Calculated properties

Compound, Symmetry, System, experimental value, Method, Remark, Result
GeSi7C8, F-43m, -, -, GFN1-xTB (tight binding), -, hole effective mass (harmonic mean over directions) 0.723 m_e; shear modulus (VRH average) 133.7 GPa; E_VRH 327.9 GPa; elastic stiffness c11 322.6 GPa; elastic stiffness c12 138.4 GPa
intermetallic Au4Ag, I4/mmm, -, -, r²SCAN+D4+SOC, -, V/N 17.1 Å³ per atom
AlGaB2N4, Cm, -, -, TM, -, hole effective mass (harmonic mean over directions) 0.811 m_e
AlB2N3, P63mc, pressure: 4 GPa, -, DFT (r2SCAN), without LO-TO splitting, top zone-centre optical mode 1271 1/cm
intermetallic Co3ZnAl2, P4/mmm, -, -, HSE12, without LO-TO splitting, top zone-centre optical mode 432 1/cm
CdCo2O3, P3m1, -, -, MACE-MPA-0 (machine-learned potential), not the ground state, elastic stiffness c44 17.26 GPa; νH 0.404; vL (polycrystal) 5.316 km s⁻¹; transverse wave speed cT in a polycrystalline solid 2.134 km s⁻¹; θD^el 301.2 K
intermetallic Ti4CoCu3, P4mm, -, -, LAK, -, electronic density of states near the Fermi level (within about 0.2 eV) 0.739 states/eV per atom
intermetallic Cd5Cu, Pmmm, lattice fixed to that of Ag5Cu, -, DFT (r2SCAN), -, bulk resistivity at room temperature 4.3 μΩ·cm
LuRhH6 (lutetium rhodium hydride), R-3m, -, -, DFT (r2SCAN), -, hole effective mass (harmonic mean over directions) 0.236 m_e
intermetallic Ca2Li3Ga, Cm, -, -, PET-OMat-S (machine-learned potential), -, lowest zone-center optical phonon frequency (negative if imaginary) 83.97 1/cm
MgBi2O6, P42/mnm, -, -, PET-OMat-S (machine-learned potential), -, V/N 13.4 Å³ per atom
SnCdCu2Se2Te2, Fmm2, -, -, r²SCAN+SOC, -, calculated bandgap 0.00 eV
V3NbN4, Pmm2, on the lattice of Ta3NbN4, -, AM05, -, calculated bandgap 0.00 eV
ScAl4N5, I-4m2, -, -, MACE-MPA-0 (machine-learned potential), -, incompressibility 180 GPa
intermetallic MnOsAl, P4/nmm, "uniaxial [100] strain of +2%, laterally clamped", -, DFT (r2SCAN), -, calculated bandgap 0.00 eV
Ta2TiSi3C6, P3m1, -, -, hybrid DFT (HSE06), -, incompressibility 212 GPa
intermetallic Zr2VMo, Fm-3m, -, -, hybrid DFT (HSE06), not the ground state; doubtful, lowest zone-center optical phonon frequency (negative if imaginary) 164.0 1/cm
In4GaPAs4, Imm2, -, -, HISS, -, V/N 26.2 Å³ per atom
ZnTe, R-3m, -, "ZnTe (cubic, F-43m): band gap 2.26 eV (300 K)", HSE06+D3(BJ), -, calculated smallest valence-to-conduction band gap at the same k-point 1.702 eV
MgZnSe2 (magnesium zinc selenide), R-3m, +2% equibiaxial strain in (0001), -, PET-MAD-S 1.6 (machine-learned potential), -, V/N 20.3 Å³ per atom
ZrKSbO5, C2/c, -, -, DD-RSH-CAM, -, calculated smallest valence-to-conduction band gap at the same k-point 5.497 eV
In3Se2S2, C2/m, -, -, PET-OMat-S (machine-learned potential), -, lowest zone-center optical phonon frequency (negative if imaginary) 49.04 1/cm
Sn2Sc6SiTe3, C2/m, pressure: 0.5 GPa, -, PET-OMAD-S (machine-learned potential), -, V/N 23.6 Å³ per atom
A15 AuTa3, Pm-3n, -, -, hybrid DFT (HSE06), doubtful: it includes the strain energy of another functional's geometry, formation energy -0.05 eV/atom